DFT results

Compound; System; Theory; Remark; Result
Si(OH)3-OAs(OH)2 + OH⁻ reaction in water (Si–O cleavage, cluster model of arsenic-doped oxide); extra explicit waters: 3, etchant: 1 M, mechanism: associative; LC-ωPBE-D3(BJ)/SMD//B3LYP-D4; this method missed its lab check; "free energy of the pre-reaction complex with respect to the isolated reactants at 25 °C -12.5 kJ/mol; ΔG_TS1 referenced to the separate reactants (Si–O bond making and H transfer, T = 25 °C) 26.1 kJ/mol; ΔG(INT) vs. separated reactants (adduct, 25 °C) 11.6 kJ/mol; G(TS2) − G(separated reactants) for the Si–O bond-breaking step at 25 °C 25.4 kJ/mol; Gibbs free energy of the product complex relative to the separated reactants at 25 °C -4.3 kJ/mol"
F⁻-induced Si-O bond rupture with NH4⁺ present in the Si(OSiH3)(OH)2-OSiH3 cluster model of SiO2 in aqueous media; microsolvated by 3 additional H2O, c(preassociated etchant) = 1 mol/L, associative path; r2SCAN-D4/SMD//B3LYP-D4; this method missed its lab check; "free energy of the pre-reaction complex with respect to the isolated reactants at 25 °C 6.8 kJ/mol; ΔG of TS1 for Si-F bond formation at 25 °C with respect to the separate reactants 34.0 kJ/mol; ΔG(INT) vs. separated reactants (adduct, 25 °C) 20.9 kJ/mol; G(TS2) − G(separated reactants) for the Si–O bond-breaking step at 25 °C 57.6 kJ/mol; Gibbs free energy of the product complex relative to the separated reactants at 25 °C 20.1 kJ/mol"
the aqueous oxidation of the Si-C bond of SiF3-CH3 (a cluster model of a low-k organosilicate) by H2O2; 3 further explicit waters, etchant at 1 mol/L, multistep oxidation; LC-ωPBE-D3(BJ)/SMD//B3LYP-D4; this method missed its lab check; "free energy of the pre-reaction complex with respect to the isolated reactants at 25 °C 32.0 kJ/mol; ΔG(INT) vs. separated reactants (adduct, 25 °C) 54.5 kJ/mol; Gibbs energy of the second transition state relative to the separated reactants (C-O forms, Si-C breaks and O-O breaks, 25 °C) 163.1 kJ/mol; Gibbs free energy of the product complex relative to the separated reactants at 25 °C -311.3 kJ/mol"
the aqueous cleavage of the Si-O bond of SiF3-OAs(OH)2 (a cluster model of arsenic-doped oxide) by water (helped by H3PO4); 3 further explicit waters, etchant at 1 mol/L, associative path; r2SCAN-D4/SMD//B3LYP-D4; this method missed its lab check; "free energy of the pre-reaction complex with respect to the isolated reactants at 25 °C 15.2 kJ/mol; ΔG of TS1 for Si-O bond formation at 25 °C with respect to the separate reactants 21.3 kJ/mol; Gibbs free energy of the first intermediate (adduct) relative to the separated reactants at 25 °C 9.9 kJ/mol; free energy of the hydrogen-transfer transition state TS2 with respect to the isolated reactants at 25 °C 18.9 kJ/mol; second-intermediate free energy referenced to the free reactants (adduct, 25 °C) 2.8 kJ/mol; Gibbs energy ΔG of transition state 3 (hydrogen transfer step) with respect to infinitely separated reactants at 25 °C 20.1 kJ/mol"
the aqueous cleavage of the Si-Cl bond of Si(OSiH3)3-Cl (a cluster model of SiO2 with leftover Cl) by OH⁻; 3 further explicit waters, etchant at 1 mol/L, direct path with no adduct; ωB97M-V/C-PCM//B3LYP-D4; this method missed its lab check; "free energy of the pre-reaction complex with respect to the isolated reactants at 25 °C 44.2 kJ/mol; Gibbs energy of activation Δ‡G at 25 °C referenced to the separated reactants (Si–O bond making, Si–Cl bond breaking) 46.4 kJ/mol; Gibbs free energy of the product complex relative to the separated reactants at 25 °C -112.1 kJ/mol"
the aqueous cleavage of the Si-H bond of Si(GeH3)(SiH3)(OH)-H (a cluster model of SiGe) by OH⁻; 3 further explicit waters, etchant at 1 mol/L, associative path; LC-ωPBE-D3(BJ)/SMD//B3LYP-D4; this method missed its lab check; "free energy of the pre-reaction complex with respect to the isolated reactants at 25 °C -9.7 kJ/mol; ΔG_TS1 referenced to the separate reactants (Si–O bond making and H transfer, T = 25 °C) 39.6 kJ/mol; ΔG(INT) vs. separated reactants (adduct, 25 °C) 13.3 kJ/mol; ΔG‡ of TS2 measured from the separated reactants at 25 °C (Si–H scission and 2 H transfers) 45.1 kJ/mol; Gibbs free energy of the product complex relative to the separated reactants at 25 °C -77.1 kJ/mol"
Si–Si backbond cleavage by aqueous HF2⁻ at SiF-Si in the H-terminated Si9 dimer cluster model of Si(100); extra explicit waters: 3, etchant: 1 M, mechanism: associative; PBE0-D3(BJ)/SMD//B3LYP-D4; this method missed its lab check; "free energy of the pre-reaction complex with respect to the isolated reactants at 25 °C 28.3 kJ/mol; ΔG of TS1 for Si-F bond formation at 25 °C with respect to the separate reactants 52.2 kJ/mol; Gibbs free energy of the first intermediate (adduct) relative to the separated reactants at 25 °C 35.8 kJ/mol; second-intermediate free energy referenced to the free reactants (bond broken, entering group bonded to the centre, 25 °C) 71.3 kJ/mol; free energy of the third intermediate, with the bond cleaved and a new group attached to the centre, with respect to the isolated reactants at 25 °C 66.8 kJ/mol; Gibbs free energy of the product complex relative to the separated reactants at 25 °C -62.5 kJ/mol"
the aqueous cleavage of the Si-O bond of Si(OH)F2-OSiH3 (a cluster model of SiO2) by F⁻; 3 further explicit waters, etchant at 1 mol/L, associative path; ωB97M-V/SMD//B3LYP-D4; this method missed its lab check; "free energy of the pre-reaction complex with respect to the isolated reactants at 25 °C 11.1 kJ/mol; Gibbs free energy of the first intermediate (adduct) relative to the separated reactants at 25 °C -15.6 kJ/mol; ΔG‡(TS2) with respect to the separated reactants for Si–O bond formation at 25 °C 11.7 kJ/mol; second-intermediate free energy referenced to the free reactants (adduct, 25 °C) 11.4 kJ/mol; relative free energy of TS3 (2 H transfers, 25 °C, isolated reactants = 0) 53.4 kJ/mol; Gibbs free energy change for forming the third intermediate (adduct) from the isolated reactants at 25 °C 32.1 kJ/mol"
the aqueous cleavage of the Si-N bond of Si(OH)3-NH2 (a cluster model of silicon nitride) by H3PO4; 1 further explicit water, etchant at 1 mol/L, associative path; DLPNO-CCSD(T)/CBS//B3LYP-D4 plus ωB97M-V/SMD solvation; this method missed its lab check; "free energy of the pre-reaction complex with respect to the isolated reactants at 25 °C -13.2 kJ/mol; ΔG of TS1 for Si-O bond formation at 25 °C with respect to the separate reactants -2.1 kJ/mol; ΔG(INT) vs. separated reactants (adduct, 25 °C) -40.8 kJ/mol; Gibbs free energy of TS2 (Si–N bond cleavage with H transfer) relative to the separated reactants at 25 °C -14.3 kJ/mol; Gibbs free energy of the product complex relative to the separated reactants at 25 °C -77.3 kJ/mol"
Si-O bond cleavage in Si(OH)3-OH by H2SO4 in aqueous solution; microsolvated by 3 additional H2O, c(preassociated etchant) = 1 mol/L, associative path; ωB97M-V/SMD//B3LYP-D4; this method missed its lab check; "free energy of the pre-reaction complex with respect to the isolated reactants at 25 °C 12.7 kJ/mol; free energy of TS1 with respect to the isolated reactants at 25 °C (Si–O formation with 2 H transfers) 50.1 kJ/mol; Gibbs free energy of the first intermediate (adduct) relative to the separated reactants at 25 °C 41.8 kJ/mol; second-intermediate free energy referenced to the free reactants (adduct, 25 °C) 43.3 kJ/mol; G(TS2) − G(separated reactants) for the Si–O bond-breaking step at 25 °C 45.6 kJ/mol; Gibbs free energy of the product complex relative to the separated reactants at 25 °C 20.8 kJ/mol"
aqueous cleavage of the Ge-F bond of [GeF5-F]²⁻ by water (helped by HF); 3 additional explicit water molecules, 1 M etchant, dissociative pathway; LC-ωPBE-D3(BJ)/SMD//B3LYP-D4; "this method missed its lab check; continuum solvation is poor at so high a charge"; "free energy of the pre-reaction complex with respect to the isolated reactants at 25 °C 16.5 kJ/mol; Gibbs energy of the first transition state relative to the separated reactants (Ge-F breaks and H transfer, 25 °C) 87.4 kJ/mol; G(intermediate) − G(separated reactants) at 25 °C (bond cleaved, no new bond in its place) 77.7 kJ/mol; Gibbs free energy of the product complex relative to the separated reactants at 25 °C 29.7 kJ/mol"
aqueous oxidation of the Si-Si bond of SiH2(OH)-SiH2BH3⁻ (a cluster model of boron-doped silicon) by H2O2; 3 more waters included explicitly, 1 mol dm⁻³ etchant, oxidation proceeds stepwise; ωB97M-V/SMD//B3LYP-D4; this method missed its lab check; "free energy of the pre-reaction complex with respect to the isolated reactants at 25 °C 21.4 kJ/mol; free energy of TS1 with respect to the isolated reactants at 25 °C (Si–O formation with 3 H transfers) 107.5 kJ/mol; ΔG(INT) vs. separated reactants (adduct, 25 °C) 96.6 kJ/mol; relative free energy ΔG of transition state 2 (3 H transfers accompanying Si–O formation and rupture of Si–Si and O–O) at 25 °C with the separated reactants taken as zero 124.4 kJ/mol; Gibbs free energy of the product complex relative to the separated reactants at 25 °C -517.4 kJ/mol"